DFT results

With HSE12, we obtain for tetragonal Al3Ni2Mn in P4/mmm a theoretical band gap E_g of 0.0 eV.

Calculations on a (010)-oriented surface of monoclinic Ga4BNP4 in Cm (slab thickness = 7.2 Å) with HSE06 hybrid DFT yield a theoretical band gap E_g of 1.8 eV.

Calculations on tetragonal AlLiSe2 in I-42d with HSE06 hybrid DFT yield a theoretical density of 3.442 g cm⁻³, a ⟨d_NN⟩ of 2.434 angstrom, an a of 5.863 angstrom, a lattice constant c of 10.77 angstrom and a mean separation ⟨d⟩ between selenium and its 4 closest neighbors of 2.474 angstrom.

Calculations on the point defect Ni_Pt in tetragonal Ga4PtRu2 in I4/mmm (1 out of 4) with HSE06 hybrid DFT yield a density of states within about 0.4 eV of the Fermi energy of 0.278 states/eV per atom.

With HISS, we obtain for a neutral Ta-on-Mo antisite in Ta2W3MoN6 in P3m1 (48-atom cell) a density of states within about 0.4 eV of the Fermi energy of 0.408 states/eV per atom.

Calculations on HfV2O6 in C2/m with r²SCAN+rVV10 yield a maximum local spin moment of 0.796 μB.

With HISS, we obtain for the point defect Ag_Pd (site 3 of 3) in monoclinic In6Pd5 in C2/m (1 out of 15) a density of states within about 0.4 eV of the Fermi energy of 0.250 states/eV per atom.

Calculations on the point defect Li_Cu (site 2 of 2) in tetragonal Cu3Pt in I4/mmm (1 out of 24) with r²SCAN+SOC (remark: doubtful: it includes the strain energy of another functional's geometry) yield an energy of substitution of -0.5 eV.

With SOGGA, we obtain for the point defect v_Mn⁰ in orthorhombic MnCuRbTe2 in Imm2 (relative to the pure elements, supercell of 30 atoms) (remark: doubtful: it includes the strain energy of another functional's geometry) an E_form of 0.9 eV.

Calculations on the point defect Ge_i⁰ in rhombohedral Sn2Si6C7Ge in R3m (relative to the pure elements, supercell of 48 atoms) with vdW-DF2 (remark: doubtful: it includes the strain energy of another functional's geometry) yield an E_form of 4.1 eV.

With rev-vdW-DF2, we obtain for the (001) surface of HfAg in P4/nmm (19.6 Å film) a density of states within about 0.2 eV of the Fermi energy of 0.819 states/eV per atom.

Calculations on monoclinic Ga3In3S2Te4 in Cm with rVV10 (remark: without LO-TO splitting) yield a highest Γ-point phonon frequency of 281 1/cm.

With N12, we obtain for a (110)-oriented surface of tetragonal Co3Ir4Ru in P4/mmm (slab thickness = 7.5 Å) a magnetic moment of 0.6 Bohr magnetons per atom.

Calculations on triclinic Ga2InBNP3 in P1 with r2SCAN meta-GGA yield an average electron effective mass of 0.26 m_e.

Calculations on the (100) surface of TaCo4Ga3 in I4/mmm (6.1 Å film) with r2SCAN meta-GGA yield a ⟨d_NN⟩ of 2.457 angstrom, a separation of the film's two opposite outermost atomic planes of 4.412 angstrom and a separation of the closest pair of atoms of 2.395 angstrom.

Calculations on an isolated sheet of monoclinic Sn3S4Se2 in C2/m (1L) with HSE06@PBE yield a theoretical band gap E_g of 1.7 eV.

Calculations on SrRhGe2Si in I4mm with DFT (PBEsol) yield a density of states within about 0.4 eV of the Fermi energy of 0.362 states/eV per atom.

With r2SCAN meta-GGA, we obtain for a (101)-oriented surface of tetragonal Ru3MnV2 in P4/mmm (slab thickness = 11.3 Å) (remark: not the ground state) a density of states within about 0.2 eV of the Fermi energy of 0.611 states/eV per atom, a spin polarisation of the electronic states near the Fermi level of 37.60 % and a maximum local spin moment of 4.149 μB.

With HSE06 hybrid DFT, we obtain for a (001)-oriented surface of monoclinic ZnCsBr3 in C2/m (slab thickness = 17.4 Å) a theoretical band gap E_g of 5.2 eV.

Calculations on Ga substituting for Al in Al2BiSbO8 in Cmmm (1 in 4) with r²SCANh yield a theoretical HOMO-LUMO energy gap ΔE_HL of 1.748 eV.

With r²SCAN+SOC, we obtain for the point defect Mo_W in tetragonal Ti2WHfO8 in P-4m2 (1 out of 4) (remark: doubtful) an energy of substitution of -0.5 eV.

With SCAN, we obtain for tetragonal AlHg2CuSe4 in I-4 a mean atomic volume of 25 Å³ per atom.

Calculations on the point defect Mn_Pd⁰ in cubic Cu4PdMn in F-43m (relative to the pure elements, supercell of 24 atoms) with HSE06 hybrid DFT (remark: doubtful: it includes the strain energy of another functional's geometry) yield an E_form of 0.9 eV.

Calculations on a (110)-oriented surface of monoclinic ZnPt2Si2 in C2/m (slab thickness = 8.2 Å) with DFT (PBEsol) yield a surface energy per unit area of 1.5 J/m².

With DFT (PBEsol), we obtain for orthorhombic ZnP2 in Pna21 (remark: without LO-TO splitting) a highest Γ-point phonon frequency of 469 1/cm.

With optPBE-vdW, we obtain for a sheet of TiS2 in P63mc (1 layer) an E_form of -1.4 eV atom⁻¹.

With OFR2, we obtain for monoclinic Cu4Au2Pt3 in C2/m (remark: doubtful: it includes the strain energy of another functional's geometry) an E_form of -0.1 eV atom⁻¹.

Calculations on the point defect Ga_Ge in orthorhombic CoTiGe in Pnma (1 out of 8) with r2SCAN meta-GGA yield a density of states within about 0.4 eV of the Fermi energy of 0.689 states/eV per atom.

With r²SCAN0, we obtain for Sb substituting for S (next to 1 Pt and 2 Zr) in ZrPt2S2Se4 in Cm (12.5% Sb) a M_tot per cell of 1 μB and a maximum local spin moment of 0.300 μB.

With rigid-ion Morse (force field), we obtain for monoclinic ordered Sr0.25Ca0.75ZnO2 in Pm a polycrystalline shear wave velocity of 3.159 km s⁻¹ and a Debye temperature derived from elastic moduli of 449.9 K.

With HSE06 hybrid DFT, we obtain for tetragonal TlKCl4 in I41/a a theoretical band gap E_g of 3.7 eV.

With HSE06 hybrid DFT, we obtain for orthorhombic TiHfSi in Pnma (remark: doubtful: it includes the strain energy of another functional's geometry) an E_form of -0.8 eV atom⁻¹.